Relaxed structures from a DFT study of interstitial V at the perfect screw dislocation in Si (Fd-3m)

They can include metastable forms and reference structures, such as a clean host or a free molecule. Learned potentials proposed many of the starting structures, and made any amorphous part.

The defect in the dipole's cell (Si576V, charge +1, net moment 2 μB), relaxed in r2SCAN:
577
Lattice="20.3435 -18.8596 1.9249 19.8426 18.8596 -1.9245 0 0 15.3992" pbc="T T T"
Si 28.886 9.815 -0.948
Si 13.283 8.969 -0.692
Si 26.653 9.071 -0.729
Si 13.277 6.612 -0.625
Si 15.503 9.772 -0.554
Si 24.411 13.009 -0.572
Si 17.76 5.874 -0.458
Si 24.43 5.924 -0.52
Si 19.971 9.038 -0.49
Si 22.192 9.845 -0.53
Si 15.504 12.13 -0.526
Si 22.189 12.203 -0.483
Si 19.978 6.682 -0.444
Si 17.723 12.931 -0.446
Si 17.788 3.521 -0.315
Si 17.706 15.286 -0.318
Si 19.917 16.103 -0.294
Si 15.733 0.363 -0.025
Si 39.069 0.386 0.004
Si 19.857 18.454 -0.05
Si 13.569 -0.454 0.051
Si 5.6 0.441 0.08
Si 24.641 -3.507 0.401
Si 13.503 -2.813 0.361
Si 28.766 0.549 0.354
Si 5.49 2.786 0.357
Si 34.518 3.483 0.372
Si 26.86 -2.695 0.546
Si 32.289 2.681 0.488
Si 11.318 -3.703 0.645
Si 7.721 3.51 0.607
Si 11.305 -6.023 0.721
Si 7.711 5.886 0.703
Si 29.143 -6.662 0.836
Si 29.998 6.692 0.873
Si 30.011 9.045 0.939
Si 9.052 -6.685 1.047
Si 9.926 6.655 1.049
Si 9.924 9.02 0.968
Si 31.352 -5.874 1.167
Si 27.745 6.021 1.196
Si 12.157 9.772 1.183
Si 25.542 9.849 1.245
Si 31.345 -3.486 1.251
Si 27.649 3.709 1.33
Si 14.407 5.846 1.346
Si 25.544 12.214 1.303
Si 6.765 -2.664 1.379
Si 12.204 2.677 1.351
Si 16.63 6.643 1.44
Si 23.317 6.708 1.416
Si 16.626 8.999 1.386
Si 23.315 9.065 1.379
Si 18.845 9.804 1.434
Si 14.379 12.914 1.382
Si 4.546 -3.487 1.5
Si 33.584 -2.789 1.512
Si 14.423 3.487 1.495
Si 21.099 5.903 1.489
Si 18.84 12.159 1.473
Si 21.057 12.966 1.465
Si 10.286 -0.551 1.603
Si 18.909 2.734 1.645
Si 25.501 2.792 1.579
Si 21.118 3.547 1.627
Si 21.033 15.32 1.602
Si 33.488 -0.445 1.794
Si 23.324 -0.387 1.93
Si 2.202 0.416 1.904
Si 12.405 0.353 1.884
Si 18.985 0.384 1.911
Si 25.485 0.431 1.863
Si 35.711 0.365 1.903
Si 16.779 -0.433 1.958
Si 6.679 -0.339 2.027
Si 19.172 -16.123 2.181
Si 21.38 -15.305 2.201
Si 21.273 -3.544 2.212
Si 16.829 -2.786 2.189
Si 35.653 2.708 2.247
Si 21.351 -12.95 2.332
Si 19.086 -6.702 2.339
Si 14.618 -3.59 2.292
Si 23.482 -2.728 2.26
Si 4.367 3.575 2.284
Si 16.885 -12.217 2.371
Si 23.569 -12.147 2.408
Si 16.875 -9.86 2.424
Si 23.566 -9.79 2.441
Si 19.097 -9.057 2.381
Si 14.63 -5.945 2.422
Si 21.304 -5.897 2.35
Si 14.662 -13.019 2.465
Si 25.788 -6.628 2.515
Si 10.154 -2.774 2.512
Si 12.409 -9.091 2.627
Si 25.785 -8.983 2.578
Si 12.415 -6.742 2.632
Si 28.037 -3.495 2.585
Si 31.149 3.487 2.551
Si 28.024 -5.863 2.702
Si 8.816 2.868 2.654
Si 31.148 5.851 2.705
Si 8.713 0.562 2.931
Si 28.781 0.566 2.854
Si 28.885 9.84 2.915
Si 7.933 -5.867 3.039
Si 11.058 5.851 3.042
Si 32.503 -6.733 3.093
Si 28.897 2.875 3.101
Si 7.946 -3.498 3.156
Si 30.244 -2.763 3.213
Si 11.063 3.484 3.183
Si 13.281 6.639 3.228
Si 26.646 6.733 3.176
Si 13.274 9.002 3.159
Si 26.654 9.087 3.157
Si 24.427 5.938 3.344
Si 15.504 9.776 3.293
Si 22.189 9.838 3.318
Si 15.5 12.13 3.316
Si 24.408 12.998 3.267
Si 34.713 -3.59 3.428
Si 17.753 5.868 3.39
Si 19.973 6.676 3.403
Si 19.969 9.032 3.358
Si 22.187 12.195 3.364
Si 17.717 12.937 3.402
Si 36.927 -2.785 3.542
Si 3.398 -2.72 3.482
Si 15.561 2.698 3.478
Si 17.777 3.512 3.532
Si 24.414 3.585 3.494
Si 17.698 15.293 3.53
Si 22.217 2.766 3.585
Si 19.909 16.105 3.558
Si 26.752 -0.345 3.737
Si 3.246 -0.38 3.818
Si 36.885 -0.432 3.774
Si 15.604 0.356 3.833
Si 22.283 0.416 3.843
Si 32.498 0.361 3.837
Si 39.09 0.385 3.828
Si 19.84 18.455 3.822
Si 13.379 -0.46 3.933
Si 20.095 -0.405 3.866
Si 5.41 0.435 3.898
Si 22.502 -16.094 4.099
Si 18.031 -15.343 4.13
Si 17.948 -3.571 4.129
Si 20.158 -2.757 4.108
Si 30.382 -0.547 4.136
Si 24.63 -3.492 4.246
Si 13.489 -2.804 4.21
Si 5.48 2.794 4.208
Si 34.521 3.489 4.239
Si 18.009 -12.987 4.274
Si 24.689 -12.932 4.335
Si 20.229 -12.18 4.266
Si 20.22 -9.823 4.308
Si 15.753 -6.728 4.334
Si 22.435 -6.661 4.3
Si 17.971 -5.926 4.259
Si 13.536 -12.241 4.437
Si 15.756 -9.084 4.365
Si 22.442 -9.019 4.351
Si 24.657 -5.853 4.396
Si 26.848 -2.671 4.363
Si 32.298 2.683 4.38
Si 26.911 -12.15 4.506
Si 13.537 -9.888 4.503
Si 26.91 -9.796 4.519
Si 11.258 -3.526 4.46
Si 7.662 3.685 4.494
Si 11.265 -5.901 4.558
Si 7.67 6.004 4.569
Si 29.145 -6.687 4.69
Si 30.017 6.655 4.698
Si 29.139 -9.045 4.764
Si 9.928 9.024 4.82
Si 30.018 9.018 4.772
Si 9.047 -6.66 4.911
Si 9.922 6.666 4.895
Si 31.397 -6.021 5.009
Si 27.799 5.898 5.044
Si 31.413 -3.702 5.074
Si 27.799 3.526 5.139
Si 12.157 9.774 5.064
Si 25.524 9.881 5.099
Si 6.775 -2.698 5.2
Si 12.213 2.649 5.229
Si 14.406 5.835 5.193
Si 16.625 8.999 5.236
Si 23.307 9.071 5.233
Si 25.528 12.232 5.161
Si 14.387 12.896 5.238
Si 4.553 -3.504 5.337
Si 14.431 3.472 5.348
Si 21.09 5.908 5.341
Si 16.629 6.641 5.292
Si 23.306 6.715 5.27
Si 18.847 9.804 5.282
Si 18.843 12.161 5.318
Si 21.063 12.97 5.312
Si 33.6 -2.819 5.359
Si 25.572 2.789 5.399
Si 21.042 15.327 5.446
Si 8.692 0.532 5.452
Si 18.896 2.735 5.496
Si 21.102 3.554 5.483
Si 33.674 -0.461 5.656
Si 6.574 -0.373 5.732
Si 18.963 0.384 5.737
Si 25.676 0.446 5.676
Si 16.775 -0.436 5.762
Si 23.454 -0.375 5.773
Si 2.203 0.413 5.802
Si 35.836 0.358 5.755
Si 12.301 0.323 5.879
Si 19.168 -16.125 6.014
Si 21.38 -15.314 6.042
Si 16.822 -2.786 6.029
Si 14.612 -3.595 6.137
Si 21.285 -3.532 6.066
Si 23.501 -2.718 6.117
Si 35.682 2.698 6.09
Si 4.365 3.573 6.136
Si 21.355 -12.959 6.179
Si 16.884 -12.212 6.224
Si 19.099 -9.051 6.234
Si 19.091 -6.695 6.193
Si 21.311 -5.888 6.203
Si 14.663 -13.015 6.322
Si 23.574 -12.156 6.257
Si 16.877 -9.855 6.276
Si 23.564 -9.8 6.289
Si 14.63 -5.95 6.262
Si 12.406 -9.089 6.447
Si 25.791 -9.018 6.421
Si 12.407 -6.732 6.434
Si 25.783 -6.656 6.358
Si 28.003 -3.507 6.401
Si 8.824 2.755 6.361
Si 31.133 3.484 6.428
Si 28.007 -5.873 6.543
Si 10.164 -2.883 6.506
Si 30.363 -0.583 6.648
Si 31.139 5.852 6.562
Si 10.267 -0.578 6.782
Si 28.891 9.81 6.754
Si 7.916 -5.86 6.902
Si 30.251 -2.89 6.913
Si 11.041 5.846 6.886
Si 32.504 -6.732 6.994
Si 7.917 -3.495 7.038
Si 11.03 3.478 7.006
Si 26.646 6.735 6.966
Si 13.283 8.967 7.009
Si 26.653 9.082 6.975
Si 28.925 2.773 7.072
Si 13.277 6.612 7.075
Si 15.503 9.77 7.147
Si 24.41 13.01 7.131
Si 17.759 5.876 7.243
Si 24.433 5.931 7.181
Si 19.969 9.04 7.211
Si 22.19 9.847 7.173
Si 15.506 12.126 7.173
Si 22.187 12.205 7.219
Si 34.722 -3.616 7.271
Si 3.417 -2.722 7.324
Si 15.575 2.707 7.338
Si 24.447 3.577 7.316
Si 19.976 6.684 7.258
Si 17.724 12.93 7.253
Si 36.926 -2.793 7.401
Si 22.234 2.767 7.417
Si 17.784 3.523 7.389
Si 17.707 15.284 7.378
Si 19.917 16.102 7.404
Si 32.404 0.307 7.522
Si 22.281 0.414 7.646
Si 19.859 18.453 7.648
Si 3.377 -0.378 7.677
Si 20.076 -0.404 7.692
Si 26.664 -0.369 7.718
Si 36.885 -0.444 7.665
Si 15.732 0.364 7.675
Si 39.073 0.382 7.7
Si 13.569 -0.454 7.751
Si 5.601 0.441 7.779
Si 22.499 -16.093 7.952
Si 18.049 -15.339 7.974
Si 17.939 -3.566 7.975
Si 20.151 -2.754 7.953
Si 28.785 0.554 7.958
Si 18.016 -12.986 8.12
Si 20.233 -12.18 8.111
Si 22.435 -6.664 8.15
Si 17.964 -5.922 8.108
Si 24.639 -3.507 8.097
Si 13.503 -2.813 8.062
Si 5.49 2.785 8.056
Si 34.536 3.468 8.074
Si 24.691 -12.931 8.194
Si 20.223 -9.824 8.156
Si 15.752 -9.082 8.216
Si 22.444 -9.021 8.199
Si 15.745 -6.725 8.185
Si 24.658 -5.865 8.242
Si 26.861 -2.697 8.232
Si 32.322 2.622 8.188
Si 13.528 -12.229 8.287
Si 11.318 -3.703 8.345
Si 7.72 3.509 8.307
Si 26.905 -12.131 8.404
Si 13.524 -9.865 8.35
Si 26.906 -9.781 8.396
Si 11.306 -6.022 8.421
Si 7.711 5.884 8.403
Si 29.14 -6.677 8.534
Si 29.142 -9.04 8.616
Si 30.024 6.659 8.563
Si 30.025 9.024 8.632
Si 9.925 9.017 8.67
Si 9.055 -6.688 8.75
Si 9.925 6.653 8.75
Si 31.357 -5.918 8.875
Si 31.359 -3.546 8.943
Si 27.729 3.714 8.911
Si 27.762 6.031 8.882
Si 12.16 9.762 8.891
Si 25.543 9.848 8.949
Si 14.406 5.846 9.048
Si 25.544 12.214 9.006
Si 6.763 -2.663 9.08
Si 12.202 2.678 9.052
Si 16.628 6.645 9.142
Si 23.319 6.709 9.116
Si 16.624 9.001 9.09
Si 23.315 9.066 9.08
Si 18.844 9.806 9.135
Si 14.383 12.907 9.087
Si 4.545 -3.486 9.202
Si 33.599 -2.851 9.194
Si 14.421 3.488 9.196
Si 21.1 5.903 9.19
Si 18.838 12.161 9.174
Si 21.056 12.968 9.166
Si 10.285 -0.55 9.303
Si 18.913 2.735 9.346
Si 25.556 2.794 9.253
Si 21.125 3.547 9.328
Si 21.031 15.321 9.303
Si 33.504 -0.522 9.423
Si 23.331 -0.382 9.626
Si 35.715 0.343 9.593
Si 2.204 0.416 9.603
Si 12.404 0.354 9.585
Si 18.985 0.384 9.611
Si 25.497 0.436 9.552
Si 16.778 -0.432 9.659
Si 6.678 -0.338 9.728
Si 19.182 -16.125 9.859
Si 21.387 -15.305 9.891
Si 21.274 -3.541 9.911
Si 16.83 -2.786 9.889
Si 35.712 2.693 9.916
Si 21.351 -12.951 10.029
Si 19.086 -6.702 10.039
Si 14.618 -3.591 9.992
Si 23.485 -2.725 9.957
Si 4.367 3.575 9.982
Si 16.884 -12.222 10.07
Si 23.569 -12.148 10.107
Si 16.875 -9.864 10.123
Si 23.565 -9.79 10.14
Si 19.097 -9.058 10.081
Si 14.631 -5.946 10.122
Si 21.305 -5.895 10.05
Si 14.66 -13.03 10.16
Si 25.785 -6.631 10.214
Si 10.154 -2.774 10.213
Si 31.18 3.45 10.225
Si 12.414 -9.093 10.325
Si 25.785 -8.986 10.278
Si 12.416 -6.743 10.333
Si 28.018 -3.506 10.276
Si 28.025 -5.874 10.4
Si 8.814 2.869 10.355
Si 31.151 5.827 10.424
Si 28.77 0.548 10.475
Si 8.712 0.562 10.632
Si 28.89 9.83 10.606
Si 7.933 -5.867 10.739
Si 11.058 5.85 10.744
Si 32.509 -6.745 10.804
Si 28.846 2.897 10.768
Si 7.946 -3.497 10.856
Si 30.241 -2.836 10.898
Si 11.061 3.483 10.884
Si 13.281 6.637 10.932
Si 26.657 6.712 10.875
Si 13.276 9 10.866
Si 26.661 9.072 10.855
Si 24.433 5.933 11.041
Si 15.503 9.779 10.998
Si 22.189 9.838 11.018
Si 15.499 12.135 11.026
Si 24.408 12.999 10.968
Si 34.722 -3.598 11.132
Si 17.753 5.868 11.09
Si 19.972 6.677 11.103
Si 19.968 9.033 11.058
Si 22.187 12.195 11.065
Si 17.718 12.939 11.106
Si 36.933 -2.791 11.243
Si 3.396 -2.718 11.183
Si 15.561 2.697 11.177
Si 17.776 3.512 11.23
Si 24.453 3.58 11.179
Si 17.698 15.294 11.236
Si 22.242 2.765 11.276
Si 19.909 16.107 11.261
Si 26.756 -0.348 11.425
Si 3.245 -0.378 11.519
Si 36.888 -0.439 11.472
Si 32.582 0.293 11.455
Si 15.603 0.355 11.533
Si 22.289 0.415 11.541
Si 39.092 0.382 11.527
Si 19.838 18.456 11.525
Si 13.378 -0.461 11.632
Si 20.099 -0.405 11.564
Si 5.409 0.437 11.598
Si 30.409 -0.606 11.744
Si 22.503 -16.094 11.795
Si 18.073 -15.346 11.815
Si 17.948 -3.572 11.828
Si 20.16 -2.757 11.807
Si 24.628 -3.488 11.943
Si 13.489 -2.805 11.91
Si 32.547 2.61 11.921
Si 5.476 2.796 11.909
Si 34.674 3.514 11.917
Si 18.013 -12.99 11.972
Si 24.69 -12.93 12.034
Si 20.233 -12.18 11.965
Si 20.222 -9.822 12.008
Si 15.752 -6.731 12.034
Si 22.436 -6.659 12
Si 17.97 -5.928 11.958
Si 13.537 -12.254 12.134
Si 15.755 -9.09 12.065
Si 22.444 -9.017 12.051
Si 24.659 -5.85 12.095
Si 26.85 -2.672 12.063
Si 26.912 -12.149 12.206
Si 13.534 -9.896 12.204
Si 26.911 -9.793 12.219
Si 11.257 -3.528 12.159
Si 7.66 3.686 12.194
Si 11.265 -5.903 12.257
Si 7.671 6.005 12.269
Si 29.146 -6.682 12.393
V 30.385 1.821 12.375
Si 30.017 6.657 12.403
Si 29.14 -9.042 12.466
Si 9.929 9.028 12.522
Si 30.015 9.02 12.469
Si 9.049 -6.666 12.605
Si 9.922 6.669 12.595
Si 31.398 -6.017 12.715
Si 27.811 5.876 12.748
Si 31.425 -3.692 12.788
Si 12.156 9.782 12.767
Si 25.527 9.873 12.795
Si 6.773 -2.696 12.899
Si 12.213 2.648 12.929
Si 27.803 3.492 12.891
Si 14.407 5.833 12.894
Si 16.626 8.999 12.937
Si 23.309 9.067 12.93
Si 25.53 12.227 12.857
Si 14.383 12.915 12.946
Si 4.552 -3.504 13.038
Si 14.432 3.47 13.048
Si 21.091 5.906 13.038
Si 16.629 6.64 12.992
Si 23.308 6.71 12.967
Si 18.848 9.804 12.982
Si 18.844 12.161 13.02
Si 21.063 12.971 13.013
Si 33.613 -2.811 13.063
Si 25.567 2.772 13.108
Si 21.042 15.327 13.148
Si 8.692 0.532 13.152
Si 18.901 2.734 13.189
Si 21.11 3.551 13.172
Si 33.674 -0.452 13.375
Si 6.574 -0.372 13.432
Si 18.965 0.382 13.435
Si 25.686 0.432 13.381
Si 16.776 -0.437 13.46
Si 23.458 -0.379 13.47
Si 2.201 0.415 13.503
Si 35.843 0.354 13.455
Si 12.301 0.323 13.578
Si 19.18 -16.128 13.716
Si 21.388 -15.313 13.743
Si 16.822 -2.787 13.728
Si 14.612 -3.597 13.836
Si 21.285 -3.533 13.766
Si 23.501 -2.72 13.819
Si 35.71 2.692 13.82
Si 4.363 3.575 13.839
Si 21.358 -12.957 13.879
Si 16.893 -12.209 13.925
Si 19.101 -9.051 13.934
Si 19.091 -6.695 13.893
Si 21.311 -5.888 13.902
Si 14.665 -12.998 14.029
Si 23.577 -12.152 13.957
Si 16.879 -9.853 13.977
Si 23.568 -9.795 13.989
Si 14.629 -5.952 13.962
Si 12.404 -9.093 14.147
Si 25.796 -9.009 14.121
Si 12.406 -6.735 14.134
Si 25.789 -6.644 14.059
Si 28.007 -3.48 14.103
Si 8.824 2.755 14.061
Si 28.015 -5.853 14.244
Si 10.164 -2.884 14.205
Si 30.966 3.526 14.211
Si 31.101 5.875 14.29
Si 30.375 -0.469 14.386
Si 10.267 -0.578 14.482
Si 7.916 -5.862 14.597
Si 30.253 -2.816 14.589
Si 11.042 5.847 14.585
Si 32.502 -6.721 14.702
Si 7.916 -3.497 14.734
Si 11.03 3.478 14.706
Si 26.645 6.72 14.67
Si 28.847 2.791 14.92
Si 34.716 -3.59 14.994
Si 3.417 -2.72 15.024
Si 15.578 2.705 15.035
Si 24.434 3.57 15.021
Si 36.926 -2.785 15.107
Si 22.225 2.763 15.113
Si 32.428 0.365 15.246
Si 22.282 0.411 15.344
Si 3.376 -0.377 15.377
Si 20.076 -0.407 15.39
Si 26.661 -0.371 15.431
Si 36.88 -0.436 15.376
Si 22.496 -16.091 15.659
Si 18.068 -15.338 15.682
Si 17.938 -3.568 15.675
Si 20.15 -2.757 15.653
Si 18.019 -12.985 15.824
Si 20.236 -12.178 15.811
Si 22.436 -6.664 15.85
Si 17.962 -5.924 15.807
Si 24.692 -12.928 15.894
Si 20.224 -9.824 15.856
Si 15.747 -9.087 15.917
Si 22.445 -9.02 15.899
Si 15.742 -6.729 15.884
Si 24.658 -5.864 15.944
Si 13.508 -12.24 15.998
Si 26.907 -12.126 16.104
Si 13.517 -9.872 16.051
Si 26.909 -9.775 16.096
Si 29.144 -9.029 16.315
